DFT results

When an InSe(0001) (P6_3/mmc)/tetragonal PbTiO3(100) stack is calculated with r²SCAN+rVV10 with HSE06 band edges, the valence band step from PbTiO3 to InSe is 0.442 eV and the conduction band step from PbTiO3 to InSe is -1.29 eV.

When a trigonal ZrSe2(0001)/palmierite-type Ba3V2O8(0001) stack is calculated with r²SCAN+rVV10 with HSE06 band edges, the valence band step from Ba3V2O8 to ZrSe2 is 0.327 eV and the conduction band step from Ba3V2O8 to ZrSe2 is -4.17 eV.

We ran r²SCAN+rVV10 with HSE06 band edges on an orthorhombic MgTi2O5(001)/orthorhombic Al2TiO5(010) stack and found that its valence band step from Al2TiO5 to MgTi2O5 is 0.238 eV and its conduction band step from Al2TiO5 to MgTi2O5 is -0.0335 eV.

We ran r²SCAN+rVV10 with HSE06 band edges on Fm-3m RbH(110) on I-42d CuGaS2(110) and found that its valence band step from CuGaS2 to RbH is -0.589 eV and its conduction band step from CuGaS2 to RbH is 1.13 eV.

When a rhombohedral MgCN2(11-20)/hexagonal CdSe(11-20) stack is calculated with r²SCAN+rVV10 with HSE06 band edges, the valence band step from CdSe to MgCN2 is -0.526 eV and the conduction band step from CdSe to MgCN2 is 3.04 eV.

We ran r²SCAN+rVV10 with HSE06 band edges on a cubic CdTe(110)/M-GdNbO4(110) stack (remark: 4f levels left out) and found that its valence band step from GdNbO4 to CdTe is 2.02 eV and its conduction band step from GdNbO4 to CdTe is -1.88 eV.

We ran r²SCAN+rVV10 with HSE06 band edges on a tetragonal AgGaS2(101)/cubic GaAs(110) stack and found that its valence band step from GaAs to AgGaS2 is -0.922 eV and its conduction band step from GaAs to AgGaS2 is 0.0430 eV.

We ran r²SCAN+rVV10 with HSE06 band edges on a cubic Mg2Sn(110)/orthorhombic Ag2SiO3(010) stack, lattice match 2 and found that its valence band step from Ag2SiO3 to Mg2Sn is 1.89 eV and its conduction band step from Ag2SiO3 to Mg2Sn is -0.0872 eV.

When P-3m1 Nd2O2Se(0001) on Cmcm Ta3N5(001) is calculated with r²SCAN+rVV10 with HSE06 band edges (remark: 4f levels left out), the valence band step from Ta3N5 to Nd2O2Se is 0.340 eV and the conduction band step from Ta3N5 to Nd2O2Se is 1.09 eV.

We ran r²SCAN+rVV10 with HSE06 band edges on a zircon-type NbBO4(110)/tetragonal Si3Ge(210) [diamond structure (310)] stack and found that its valence band step from Si3Ge to NbBO4 is -3.55 eV and its conduction band step from Si3Ge to NbBO4 is -0.0719 eV.

When a cubic PbS(100)/cubic GaAs(100) stack, lattice match 2 is calculated with r²SCAN+rVV10 with HSE06 band edges, the valence band step from GaAs to PbS is -0.186 eV and the conduction band step from GaAs to PbS is -1.05 eV.

We ran r²SCAN+rVV10 with HSE06 band edges on a cubic ZnS(110)/orthorhombic Cs2Se3(010) stack and found that its valence band step from Cs2Se3 to ZnS is -2.48 eV and its conduction band step from Cs2Se3 to ZnS is -0.719 eV.

When an orthorhombic ScAlN2(010) [wurtzite (10-10)]/orthorhombic ZnSiN2(010) stack, lattice match 2 is calculated with r²SCAN+rVV10 with HSE06 band edges, the valence band step from ZnSiN2 to ScAlN2 is 0.299 eV and the conduction band step from ZnSiN2 to ScAlN2 is -0.371 eV.

We ran r²SCAN+rVV10 with HSE06 band edges on a hexagonal WSe2(0001)/rhombohedral AlF3(10-11) stack and found that its valence band step from AlF3 to WSe2 is 8.75 eV and its conduction band step from AlF3 to WSe2 is -0.581 eV.

When a monoclinic Cu2GeS3(010)/orthorhombic LiC(011) stack is calculated with r²SCAN+rVV10 with HSE06 band edges, the valence band step from LiC to Cu2GeS3 is 3.03 eV and the conduction band step from LiC to Cu2GeS3 is -0.380 eV.

When a cubic GaN(110)/trigonal SrMg2Sb2(0001) stack is calculated with r²SCAN+rVV10 with HSE06 band edges, the valence band step from SrMg2Sb2 to GaN is -1.67 eV and the conduction band step from SrMg2Sb2 to GaN is 0.0343 eV.

When a trigonal Pr2O2Se(01-11)/orthorhombic Sr2PdO3(001) stack, lattice match 2 is calculated with r²SCAN+rVV10 with HSE06 band edges (remark: 4f levels left out), the valence band step from Sr2PdO3 to Pr2O2Se is 0.216 eV and the conduction band step from Sr2PdO3 to Pr2O2Se is 1.19 eV.

We ran r²SCAN+rVV10 with HSE06 band edges on a cubic LiCl(100)/trigonal HfS2(0001) stack and found that its valence band step from HfS2 to LiCl is -1.10 eV and its conduction band step from HfS2 to LiCl is 4.94 eV.

When Ia-3 Dy2O3(110) on F-43m GaN(110) is calculated with r²SCAN+rVV10 with HSE06 band edges (remark: 4f levels left out), the valence band step from GaN to Dy2O3 is -1.73 eV and the conduction band step from GaN to Dy2O3 is 0.759 eV.

We ran r²SCAN+rVV10 with HSE06 band edges on a half-Heusler LiAlSi(110)/tetragonal CuGaS2(110) stack and found that its valence band step from CuGaS2 to LiAlSi is 0.859 eV and its conduction band step from CuGaS2 to LiAlSi is -0.861 eV.

We ran r²SCAN+rVV10 with HSE06 band edges on a rhombohedral RbErO2(10-11)/chalcopyrite MgGeP2(110) stack (remark: 4f levels left out) and found that its valence band step from MgGeP2 to RbErO2 is -2.61 eV and its conduction band step from MgGeP2 to RbErO2 is 0.393 eV.

We ran r²SCAN+rVV10 with HSE06 band edges on Fdd2 Ba3P4(110) on P21/c As2Se3(010) and found that its valence band step from As2Se3 to Ba3P4 is 0.698 eV and its conduction band step from As2Se3 to Ba3P4 is -0.196 eV.

We ran r²SCAN+rVV10 with HSE06 band edges on Fm-3m ZrO2(111) on R-3m Sb2Te3(0001) and found that its valence band step from Sb2Te3 to ZrO2 is -2.70 eV and its conduction band step from Sb2Te3 to ZrO2 is 2.09 eV.

We ran r²SCAN+rVV10 with HSE06 band edges on a hexagonal MoSe2(0001)/rhombohedral Al2O3(0001) stack and found that its valence band step from Al2O3 to MoSe2 is 2.03 eV and its conduction band step from Al2O3 to MoSe2 is -4.77 eV.

When a rhombohedral La2GeI2(0001)/hexagonal ZnS(0001)A [4H polytype] stack is calculated with r²SCAN+rVV10 with HSE06 band edges, the valence band step from ZnS to La2GeI2 is 2.16 eV and the conduction band step from ZnS to La2GeI2 is -0.644 eV.

We ran r²SCAN+rVV10 with HSE06 band edges on F-43m BAs(110) on Pm-3m SrTiO3(110) and found that its valence band step from SrTiO3 to BAs is 2.68 eV and its conduction band step from SrTiO3 to BAs is 1.10 eV.

When R-3c CaCO3(10-14) on Cmcm Ta3N5(001) is calculated with r²SCAN+rVV10 with HSE06 band edges, the valence band step from Ta3N5 to CaCO3 is -2.56 eV and the conduction band step from Ta3N5 to CaCO3 is 2.33 eV.

We ran r²SCAN+rVV10 with HSE06 band edges on P-3m1 CaMg2As2(0001) on P63/mmc Na3P(0001) and found that its valence band step from Na3P to CaMg2As2 is 0.694 eV and its conduction band step from Na3P to CaMg2As2 is 1.38 eV.

We ran r²SCAN+rVV10 with HSE06 band edges on an orthorhombic AlInN2(010) [wurtzite (10-10)]/monoclinic V2O5(001) stack and found that its valence band step from V2O5 to AlInN2 is 1.71 eV and its conduction band step from V2O5 to AlInN2 is 1.39 eV.

When a tetragonal SnO2(110)/4H SiC(10-10) stack is calculated with r²SCAN+rVV10 with HSE06 band edges, the valence band step from SiC to SnO2 is -2.14 eV and the conduction band step from SiC to SnO2 is -2.42 eV.

We ran r²SCAN+rVV10 with HSE06 band edges on Pmc21 AlGaN2(110) [wurtzite (10-10)] on I41/amd YVO4(110), fit 2 and found that its valence band step from YVO4 to AlGaN2 is 2.40 eV and its conduction band step from YVO4 to AlGaN2 is 2.33 eV.

When a rock-salt NiO(100)/tetragonal KN3(001) stack is calculated with r²SCAN+rVV10 with HSE06 band edges, the valence band step from KN3 to NiO is 1.17 eV and the conduction band step from KN3 to NiO is 0.276 eV.